Simulation summary

transition-state theory on HSE06-D3(BJ)//r2SCAN+rVV10 gives the etch step (*O)2Si(OH)2 + H2O(g) → (*O)Si(OH)3 + *OH (H2O breaking the Si-O back bond, with a neighbouring group of the surface as the proton's relay) on low-quartz SiO2 (0001) surface covered with geminal silanols at 9.7 OH groups per nm² (simulation box with 1.44 nm² in-plane area) (remark: r2SCAN+rVV10 missed its lab check on barriers; a higher saddle may lie on the way) a log10 of the rate of crossing the barrier in s⁻¹ (from the gas at 1 Torr, per free site, 25 °C) of -24.3, a log10 of the rate of crossing the barrier in s⁻¹ (from the gas at 1 Torr, per free site, 250 °C) of -13.3, a log10 of the rate of crossing the barrier in s⁻¹ (from the gas at 1 Torr, per free site, 600 °C) of -7.4, a log10 of the rate constant of crossing the barrier in s⁻¹ (from the adsorbed state, 25 °C) of -21.9, a log10 of the rate constant of crossing the barrier in s⁻¹ (from the adsorbed state, 250 °C) of -7.6 and a log10 of the rate constant of crossing the barrier in s⁻¹ (from the adsorbed state, 600 °C) of -0.1. transition-state theory on r2SCAN+rVV10 predicts that the reaction SiH2Cl2(g) → SiH2Cl* + Cl* (dissociative adsorption) at the two atoms of one dimer (bare Ge and bare Ge) on Si0.5Ge0.5(001) 2×1 surface with spectator H adatoms away from the reaction site, its in-plane lattice fixed to that of Si (−2.0% strain) (slab model with a 2.36 nm² lateral cell) (remark: this method missed its lab check on barriers; one random arrangement of the alloy) has a log10 of the rate of crossing the barrier in s⁻¹ (from the gas at 1 Torr, per free site, 400 °C) of 1.1, a log10 of the rate of crossing the barrier in s⁻¹ (from the gas at 1 Torr, per free site, 600 °C) of 1.2, a log10 of the rate of crossing the barrier in s⁻¹ (from the gas at 1 Torr, per free site, 800 °C) of 1.3, a log10 of the rate of crossing the barrier in s⁻¹ (from the gas at 1 Torr, per free site, 1000 °C) of 1.5, a log10 of the rate constant of crossing the barrier in s⁻¹ (from the adsorbed state, 400 °C) of 9.0 and a log10 of the rate constant of crossing the barrier in s⁻¹ (from the adsorbed state, 600 °C) of 9.7. transition-state theory on rev-vdW-DF2//r2SCAN+rVV10 predicts that the etch step (*Si)GeH(OH)2 + HF(g) → *SiH + GeHF(OH)2(g) (HF breaking the last Ge-Si back bond) on Si(111) covered by 1 ML H (one per top Si atom) (periodic surface cell, 1.15 nm² in area) (remark: r2SCAN+rVV10 missed its lab check on barriers) has a log10 of the rate of crossing the barrier in s⁻¹ (from the gas at 1 Torr, per free site, 25 °C) of -18.7, a log10 of the rate of crossing the barrier in s⁻¹ (from the gas at 1 Torr, per free site, 250 °C) of -9.7, a log10 of the rate of crossing the barrier in s⁻¹ (from the gas at 1 Torr, per free site, 600 °C) of -4.7, a log10 of the rate constant of crossing the barrier in s⁻¹ (from the adsorbed state, 25 °C) of -16.0, a log10 of the rate constant of crossing the barrier in s⁻¹ (from the adsorbed state, 250 °C) of -3.7 and a log10 of the rate constant of crossing the barrier in s⁻¹ (from the adsorbed state, 600 °C) of 2.9. transition-state theory on ωB97M-V//r2SCAN+rVV10 with a CCSD(T) cluster correction gives the reaction Al(CH3)3(g) + H* → Al(CH3)2* + CH4(g) (exchange with a surface group; the two bonds swap partners) at a surface Si atom at a step's edge on H-terminated 4H-SiC(000-1) with bilayer steps (slab model with a 2.62 nm² lateral cell) (remark: not checked against measurements) a log10 of the rate of crossing the barrier in s⁻¹ (from the gas at 1 Torr, per free site, 1100 °C) of -4.8, a log10 of the rate of crossing the barrier in s⁻¹ (from the gas at 1 Torr, per free site, 1350 °C) of -3.9, a log10 of the rate of crossing the barrier in s⁻¹ (from the gas at 1 Torr, per free site, 1600 °C) of -3.2, a log10 of the rate constant of crossing the barrier in s⁻¹ (from the adsorbed state, 1100 °C) of 4.6, a log10 of the rate constant of crossing the barrier in s⁻¹ (from the adsorbed state, 1350 °C) of 5.8 and a log10 of the rate constant of crossing the barrier in s⁻¹ (from the adsorbed state, 1600 °C) of 6.6. transition-state theory on r2SCAN+rVV10 gives the reaction SiH2Cl2(g) + H* → SiH2Cl* + HCl(g) (exchange with a surface group; the two bonds swap partners) at a surface Ge atom on H-terminated Ge(001)-(2×1) (slab model with a 2.56 nm² lateral cell) (remark: not checked against measurements) a log10 of the rate of crossing the barrier in s⁻¹ (from the gas at 1 Torr, per free site, 300 °C) of -10.2, a log10 of the rate of crossing the barrier in s⁻¹ (from the gas at 1 Torr, per free site, 400 °C) of -8.3, a log10 of the rate of crossing the barrier in s⁻¹ (from the gas at 1 Torr, per free site, 500 °C) of -6.9, a log10 of the rate constant of crossing the barrier in s⁻¹ (from the adsorbed state, 300 °C) of -1.3, a log10 of the rate constant of crossing the barrier in s⁻¹ (from the adsorbed state, 400 °C) of 0.8 and a log10 of the rate constant of crossing the barrier in s⁻¹ (from the adsorbed state, 500 °C) of 2.4. transition-state theory on HSE06-D3(BJ)//r2SCAN+rVV10 predicts that the etch step (*N)2SiF2 + MeOH(g) → (*N)SiF2(OCH3) + *NH (MeOH breaking the Si-N back bond; once the site has reacted with 1 HF; the site also has a dative bond to *NH2) on β-Si3N4(0001) with 6.0 NH2 and 6.0 NH per nm² (1.50 nm² cell) (remark: r2SCAN+rVV10 missed its lab check on barriers) has a log10 of the rate of crossing the barrier in s⁻¹ (from the gas at 1 Torr, per free site, 25 °C) of -24.1, a log10 of the rate of crossing the barrier in s⁻¹ (from the gas at 1 Torr, per free site, 250 °C) of -13.7, a log10 of the rate of crossing the barrier in s⁻¹ (from the gas at 1 Torr, per free site, 600 °C) of -8.0, a log10 of the rate constant of crossing the barrier in s⁻¹ (from the adsorbed state, 25 °C) of -22.2, a log10 of the rate constant of crossing the barrier in s⁻¹ (from the adsorbed state, 250 °C) of -8.2 and a log10 of the rate constant of crossing the barrier in s⁻¹ (from the adsorbed state, 600 °C) of -0.7.